Simulation summary

slab of Ge(111) whose top-layer atoms are each capped with one H, etch step (*Ge)GeH2Cl → *GeCl + GeH2(g) (GeH2 leaving), 1.25 nm² surface cell by r2SCAN+rVV10 (remark: the saddle covers only part of the step) => Ge-Cl distance at the transition state (a bond that the reaction forms) 2.40 Å, scissile Ge–Cl bond length in the transition structure 2.45 Å, scissile Ge–Ge bond length in the transition-state geometry 2.90 Å